the RPA on the bulk modulus (on r2SCAN's orbitals) run on SrMg4Ge3 [#123] finished: RPA bulk modulus = 55.4 GPa
r2SCAN+rVV10 run on CaSnF6 [#225] finished: density = 3.05 g/cm3, energy relative to the most stable decomposition products = 15 meV/atom, cohesion energy = 4.71 eV per atom